Compound & System & Theory & Remark & Result \\
\hline
amorphous phase of In-Ga-Zn-O with 1:3:2 cation stoichiometry & 96 O atoms, quenched, defect-free, sample ID 4 & r2SCAN & not checked against measurements; a learned potential made the glass & rms deviation of per-atom initial-state O 1s shifts from their mean 0.38 eV; most negative O 1s core-level binding-energy shift from the average (initial-state approximation) -0.70 eV; most positive initial-state O 1s chemical shift from the average binding energy of these oxygen atoms 0.98 eV \\
amorphous In-Ga-Zn oxide (In:Ga:Zn = 2:1:1) & 99 O atoms, defect-free, quenched sample 7 & r2SCAN & not checked against measurements; a learned potential made the glass & rms deviation of per-atom initial-state O 1s shifts from their mean 0.32 eV; most negative O 1s core-level binding-energy shift from the average (initial-state approximation) -0.68 eV; most positive initial-state O 1s chemical shift from the average binding energy of these oxygen atoms 0.89 eV \\
amorphous InGaZnO4 of low density (5.53 g/cm³) & 96 O atoms, defect-free, quenched sample 2 & r2SCAN & not checked against measurements; a learned potential made the glass & rms deviation of per-atom initial-state O 1s shifts from their mean 0.35 eV; most negative O 1s core-level binding-energy shift from the average (initial-state approximation) -0.81 eV; most positive initial-state O 1s chemical shift from the average binding energy of these oxygen atoms 0.80 eV \\
amorphous SiO2 on rutile SnO2(101) & mean line of the regular O atoms inside the amorphous SiO2 in a stack & PBEsol on HSE06 geometries & one small model of the interface & σ of the initial-state O 1s core-level shifts over atoms 0.15 eV \\